Computed values

compound, case, theory, remark, initial-state O 1s core-level shift (CLS) from the mean O binding energy in the defect-free film [eV], "O 1s BE shift (initial state only, same atom, defective minus pristine) [eV]"
amorphous InGaZnO4, "O atom (bonded to 3 In and 1 Zn; 3.48 Å from the defect) at an O vacancy holding one H (charge -1; as H on metal; the missing O was bonded to 2 In and 1 Zn; nearest metals In at 1.9 Å, Zn at 2.2 Å, In at 2.2 Å, Ga at 3.3 Å and Ga at 3.6 Å)", DFT-r2SCAN, "not checked against measurements; a learned potential made the glass; it may ionize in a larger cell; metals trap two of the electrons, and in HSE06 such forms are almost never as stable as charge +1; includes a lasting rearrangement of the glass; without the cell's charged background, about 0.2 eV higher per unit of positive charge; with the core hole its sign may differ", 0.05, -0.35